Computed values

| Compound | System | Method | Remark | Zirconium 3d5/2 core-electron binding energy shift (ΔCEBE) from the same level in the substrate [eV] |
|---|---|---|---|---|
| (-111)-oriented monoclinic ZrO2 after surface hydroxylation (4.5 × 10¹⁴ OH/cm² in bridging sites) | surface Zr atom (bonded to 6 O, and to F of the adsorbate; 1.6 Å below the adsorbate-free surface's top heavy atom) beside reacted CF3COOH (split into C2F3O2 (on Zr) and H (on O)), at a coverage of 0.75/nm² | HSE06 ΔSCF on r2SCAN+rVV10 geometries | its lab check passed, but had no case like this; other products may be lower; less sure for a transition metal in a compound | -0.26 |